Calculated properties

The reaction O-H* + MoCl5 → O-MoCl4* + HCl on O-terminated TiN(111) with 1 ML O on the sites of the next N layer and H on 1/3 of the O atoms (lateral cell area 0.93 nm², under 10 Pa of gas) was studied in transition-state theory on rev-vdW-DF2//r2SCAN+rVV10 (remark: this method missed its lab check on sticking probabilities; includes a rearrangement of the surface; the saddle may be that of another motion), where its log10 of the site-normalised net rate (s⁻¹) at 150 °C, parallel reactions not considered equals 4.1, its log10 of the site-normalised net rate (s⁻¹) at 250 °C, parallel reactions not considered equals 4.1, its log10 of the site-normalised net rate (s⁻¹) at 350 °C, parallel reactions not considered equals 4.1 and its log10 of the site-normalised net rate (s⁻¹) at 450 °C, parallel reactions not considered equals 4.1.